DFT results

When CuYTeS in Cm is calculated with HSE12, the computed energy band gap is 1.87 eV.
When In<sub>2</sub>Pd<sub>4</sub>YCa in P-6m2 is calculated with HSE06 hybrid DFT, the computed energy band gap is 0.00 eV.